Simulation summary

* ordered In0.5Ga0.5P0.5Sb0.5(11-20) slab in R3m, no. 160, slab thickness = 4.3 Å: MACE-MPA-0 (machine-learned potential) specific surface energy 0.27 J/m2
* ordered Ta0.5Nb0.5WO4(010) slab in Cmmm, no. 65, slab thickness = 3.5 Å: PBE (remark: doubtful: it includes the strain energy of another functional's geometry) specific surface energy 1.45 J/m2
* CrSb2Ti(11-20) slab in P-3m1, no. 164, slab thickness = 4.0 Å: r2SCAN (remark: doubtful: it includes the strain energy of another functional's geometry) specific surface energy 0.93 J/m2
* hcp Ag in P63/mmc, (0001) surface, 7.3 Å film: PET-OMAD-S (machine-learned potential) specific surface energy 0.98 J/m2; vs observed: Ag (Fm-3m): mean surface energy 1.14 J/m²
* Ti2C in Fd-3m, (001) surface, 4.3 Å film: MACE-MPA-0 (machine-learned potential) specific surface energy 2.05 J/m2
* L12 Fe3Pt in Pm-3m, (111) surface, 4.2 Å film: PET-OMat-S (machine-learned potential) specific surface energy 1.93 J/m2
* As2Be2Mg(11-20) slab in P-3m1, no. 164, slab thickness = 15.1 Å: LDA (remark: doubtful: it includes the strain energy of another functional's geometry) specific surface energy 0.89 J/m2
* BiNaO2(001) slab in P2_1/m, no. 11, slab thickness = 6.5 Å: r2SCAN (remark: doubtful: the cells may differ in a second way, such as a distortion that only some of them made, so their differences needn't come from the stated change) specific surface energy -0.21 J/m2
* HfTiSi2 in Pmc21, (010) surface, 5.1 Å film: r2SCAN+D3(BJ)-ATM+SOC (remark: doubtful: it includes the strain energy of another functional's geometry) specific surface energy 2.73 J/m2
* B2Te5(100) slab in I4/m, no. 87, slab thickness = 7.6 Å: revPBE (remark: doubtful: it includes the strain energy of another functional's geometry) specific surface energy 0.06 J/m2
* LaNbO4 in I41/a, (001) surface, 5.7 Å film: PBEsol specific surface energy 0.70 J/m2
* Mo2W(001) slab in Cmcm, no. 63, slab thickness = 4.4 Å: r2SCAN (remark: doubtful: it includes the strain energy of another functional's geometry) specific surface energy 3.07 J/m2
* Cd2As3I in C2/c, (001) surface, 7.8 Å film: PBEsol specific surface energy 0.52 J/m2
* BCV2(110) slab in P4/mmm, no. 123, slab thickness = 6.3 Å: CHGNet 0.3.0 (machine-learned potential) specific surface energy 1.46 J/m2
* BrCaPSr(110) slab in P4/mmm, no. 123, slab thickness = 6.1 Å: r2SCAN (remark: doubtful: it includes the strain energy of another functional's geometry) specific surface energy 0.31 J/m2
* ordered Ta0.25Nb0.75Ru(010) slab in Cmmm, no. 65, slab thickness = 17.8 Å: r2SCAN (remark: doubtful: it includes the strain energy of another functional's geometry) specific surface energy 3.08 J/m2